DFT results

At the r2SCAN+D3(BJ)-ATM level, monoclinic PdBr₃ (C2/m) shows a density of states N(E) averaged over approximately E_F ± 0.2 eV of 0.949 states/eV per atom.
At the r2SCAN+SOC level, tetragonal SrPdRuGe₂(100) (I4̄m2) (d_slab = 6.3 Å) shows a density of states N(E) averaged over approximately E_F ± 0.2 eV of 0.548 states/eV per atom.
According to r2SCAN+SOC, the (10-10) surface of Zr3Ir2PdAl3 (P-62m) (18.5 Å film) has a density of states N(E) averaged over approximately E_F ± 0.2 eV of 0.548 states/eV per atom.
According to r2SCAN, tetragonal V₄W₅(100) (I4/mmm) (d_slab = 9.2 Å) has a density of states N(E) averaged over approximately E_F ± 0.2 eV of 0.840 states/eV per atom, an electron spin polarization in an energy window around E_F of 27.99 % and a largest local spin magnetic moment μ_spin of 1.822 Bohr magnetons.
At the EV93 level, trigonal Ti₃TaSn₂(101̄0) (P3̄m1) (d_slab = 16.1 Å) shows a density of states N(E) averaged over approximately E_F ± 0.2 eV of 0.878 states/eV per atom.
According to rMS-RPBEl, Ti2AgAl3 (P3m1) has a density of states N(E) averaged over approximately E_F ± 0.2 eV of 0.658 states/eV per atom.
According to LDA, cubic LaYAgAl(110) (F4̄3m) (d_slab = 10.4 Å) has a density of states N(E) averaged over approximately E_F ± 0.2 eV of 1.043 states/eV per atom.
According to PBEsol, trigonal PdNi₂ (P3̄m1) has a density of states N(E) averaged over approximately E_F ± 0.2 eV of 1.616 states/eV per atom, an electron spin polarization in an energy window around E_F of -70.19 %, a G_Hill of 87.02 GPa, a VRH Young's modulus of 230.1 GPa, a c11 of 360.2 GPa and a c12 of 158.3 GPa.
According to rev-vdW-DF2, tetragonal Ca₅RhPd₄(101) (P4/mmm) (d_slab = 10.3 Å) has a density of states N(E) averaged over approximately E_F ± 0.2 eV of 0.423 states/eV per atom.
According to SCAN+rVV10, the (110) surface of RuPdP (F-43m) (3.9 Å film) has a density of states N(E) averaged over approximately E_F ± 0.2 eV of 1.023 states/eV per atom.
At the rVV10 level, a sheet of PtTa2S6 (C2/m) (2 layers) shows a density of states N(E) averaged over approximately E_F ± 0.2 eV of 0.132 states/eV per atom.
At the HSE06 level, rhombohedral Mg₄RhAu₂Ag(112̄0) (R3̄m) (d_slab = 6.8 Å) (remark: doubtful) shows a density of states N(E) averaged over approximately E_F ± 0.2 eV of 0.344 states/eV per atom.
At the HSE06 level, orthorhombic V₂WSi₆(001) (C222) (d_slab = 19.1 Å) shows a density of states N(E) averaged over approximately E_F ± 0.2 eV of 0.398 states/eV per atom.
At the PBEsol level, tetragonal Ti₂NbCN₂(110) (I4/mmm) (d_slab = 8.6 Å) shows a density of states N(E) averaged over approximately E_F ± 0.2 eV of 0.451 states/eV per atom.
At the r2SCAN+D3(BJ) level, hexagonal Ti₄SbN₂S(112̄0) (P6̄m2) (d_slab = 6.4 Å) shows a density of states N(E) averaged over approximately E_F ± 0.2 eV of 0.566 states/eV per atom.
At the HSE06 level, tetragonal TaNb₄(001) (I4/m) (d_slab = 9.8 Å) shows a density of states N(E) averaged over approximately E_F ± 0.2 eV of 0.676 states/eV per atom.
According to vdW-DF-C09, trigonal Mg₇Pd₂Ag (P3m1) has a density of states N(E) averaged over approximately E_F ± 0.2 eV of 0.401 states/eV per atom.
According to HISS, cubic yttrium hexaboride (YB₆) (Pm3̄m) has a density of states N(E) averaged over approximately E_F ± 0.2 eV of 0.103 states/eV per atom.
According to r2SCAN, tetragonal In₂SbSe (P4/mmm) has a density of states N(E) averaged over approximately E_F ± 0.2 eV of 0.302 states/eV per atom and an avg. Fermi velocity v_F of 9.863 10⁵ m/s.
According to r2SCAN, hexagonal Sc₂S (P6₃/mmc) has a density of states N(E) averaged over approximately E_F ± 0.2 eV of 1.611 states/eV per atom.
At the r2SCAN level, tetragonal Ti₅Rh₄Pt(110) (P4/mmm) (d_slab = 8.2 Å) shows a density of states N(E) averaged over approximately E_F ± 0.2 eV of 0.998 states/eV per atom.
At the r2SCAN level, tetragonal Ca₅Zn₄Ga(101) (P4/mmm) (d_slab = 3.5 Å) (remark: doubtful) shows a density of states N(E) averaged over approximately E_F ± 0.2 eV of 0.918 states/eV per atom.
According to HSE12, orthorhombic BaMg₅Ga₂(010) (Immm) (d_slab = 12.2 Å) (remark: doubtful) has a density of states N(E) averaged over approximately E_F ± 0.2 eV of 0.360 states/eV per atom.
According to PBEsol, hexagonal ZrFeSb(112̄0) (P6₃mc) (d_slab = 10.8 Å) (remark: doubtful) has a density of states N(E) averaged over approximately E_F ± 0.2 eV of 0.876 states/eV per atom, an electron spin polarization in an energy window around E_F of -19.22 % and a largest local spin magnetic moment μ_spin of 2.109 Bohr magnetons.